Computed values

monoclinic PbSi5 in P2/m was studied in PET-OMAD-S (machine-learned potential), where its G_VRH equals 35.49 GPa, its Hill-averaged Young's modulus equals 91.28 GPa, its polycrystalline Poisson's ratio ν (Hill average) equals 0.286, its speed of sound (longitudinal, polycrystalline) equals 5.270 km/s, its speed of sound (shear waves, polycrystal) equals 2.886 km/s and its θ_D^el equals 339.0 K.

orthorhombic Ga2Al3P2As3 in Imm2 (under biaxial strain of -3% in the (100) plane) was studied in GGA-PBE, where its calculated band gap equals 1.00 eV.

Within PET-OMat-S (machine-learned potential), body-centered tetragonal In is found to have a C11 of 55.62 GPa, a C12 of 17.81 GPa, a C13 of 31.16 GPa, a C33 of 48.34 GPa and a C44 of 22.05 GPa. As measured, it has a C11 of 44.5 GPa (single crystal, 293 K), a C12 of 39.7 GPa (bct, single crystal, 300 K), a C13 of 41.51 GPa (bct, single crystal, 300 K), a C33 of 44.4 GPa (single crystal, 293 K) and a C44 of 6.5 GPa (single crystal).

orthorhombic Al4Sb3As in Amm2 was studied in PET-OMAD-S (machine-learned potential), where its atomic volume equals 27.5 A^3/atom.

Within HSE06@PBE, HfZrSe4 in P-4m2 (remark: doubtful: the k-points may have missed a band edge, or a crossing of bands) is found to have a calculated band gap of 1.11 eV.

Cd2ZnSe3 in I-4m2 was studied in GGA-PBE, where its C33 equals 64.54 GPa, its C44 equals 24.03 GPa, its polycrystalline Poisson's ratio ν (Hill average) equals 0.336, its speed of sound (longitudinal, polycrystalline) equals 3.700 km/s, its speed of sound (shear waves, polycrystal) equals 1.837 km/s and its θ_D^el equals 203.0 K.

Within GGA-PBEsol, marcasite-type RuSb2 (under biaxial strain of +1.5% in the (100) plane, other dimensions fixed) is found to have a total energy per atom referenced to zero strain of 8.146 meV atom⁻¹ and a mean in-plane normal stress in the tension-positive convention of 4.103 GPa.

Within r2SCAN meta-GGA, trigonal MgCd3Zn2S6 in P3m1 is found to have a calculated lowest direct band-gap energy E_dir of 1.880 eV.

Within DFT-LDA, rhombohedral In2Ga2As3F3 in R3 (in the unit cell of In2Ga2P3F3) is found to have a calculated band gap of 0.00 eV.

Within GGA-PBEsol, V2CN in P-3m1 is found to have an atomic volume of 8.7 A^3/atom.

Within SevenNet-0 (machine-learned potential), orthorhombic TiVP2 in Imm2 (under biaxial strain of +1.6% in the (010) plane) is found to have an atomic volume of 14.6 A^3/atom.

Within LAK, orthorhombic HfGeO4 in Cmmm (under biaxial strain of -1% in the (001) plane) is found to have a harmonic mean of the directional hole effective masses of 1.677 m0, a total energy per atom referenced to zero strain of 3.843 meV atom⁻¹ and a mean in-plane normal stress in the tension-positive convention of -4.516 GPa.

Within PBE+D3(BJ), NbSSe in P-3m1 is found to have a mean density of states in a window of roughly ±0.2 eV centred on E_F of 0.886 states/eV per atom, a C11 of 163.0 GPa, a C12 of 54.65 GPa, a C13 of 15.77 GPa, a C33 of 58.29 GPa and a C44 of -8.25 GPa.

Within AM05, theta-Al2O3 in C2/m is found to have a harmonic mean of the directional hole effective masses of 4.035 m0.

Within GGA-PBE, tetragonal InAl2Bi3 in I-4m2 (remark: without LO-TO splitting) is found to have a highest-frequency Γ mode without LO–TO splitting of 289 cm^-1.

Within GGA-PBE, cubic Si4Ge3C in P-43m (remark: doubtful) is found to have a mean density of states in a window of roughly ±0.2 eV centred on E_F of 0.051 states/eV per atom.

A sheet of MgP2SnS6 (+0.8% biaxial strain in its plane) was studied in GGA-PBEsol, where its harmonic mean of the directional hole effective masses equals 0.777 m0, its total energy per atom referenced to zero strain equals 0.797 meV atom⁻¹ and its mean normal membrane stress (tension positive) equals 0.516 N/m.

Within r2SCAN meta-GGA, hexagonal InSc5N6 in P-6m2 is found to have a calculated lowest direct band-gap energy E_dir of 1.768 eV.

Within WC, tetragonal MgZnSe2 in P4/mmm (shear strain of +6.75% between the [110] and [001] directions) is found to have a total energy per atom referenced to zero strain of 10.77 meV atom⁻¹ and a shearing stress of 2.549 GPa.

hexagonal GaAlN2 in P-6m2 was studied in GGA-PBE, where its electron band mass equals 0.20 m0.

β-Sn3N4 was studied in GGA-PBE (remark: doubtful), where its G_VRH equals 34.45 GPa, its Hill-averaged Young's modulus equals 93.35 GPa, its C11 equals 142.3 GPa, its C12 equals 97.07 GPa, its C13 equals 63.96 GPa and its C33 equals 241.3 GPa. Experimentally, Sn3N4 (γ, spinel, Fd-3m) has a shear modulus of 64 GPa (nanoindentation).

Within DFT-LDA, orthorhombic PdNiGe2 in Pmn2_1 (+1% strain applied along the [001] axis) is found to have a mean density of states in a window of roughly ±0.2 eV centred on E_F of 0.342 states/eV per atom.

Within GGA-PBEsol, ZnHgSeTe in P3m1 is found to have an enthalpy of formation of -0.32 eV/atom.

Bi2FeAlO6 in R-3 was studied in LDA+U, where its magnetic moment per atom equals 0.50 Bohr magnetons per atom.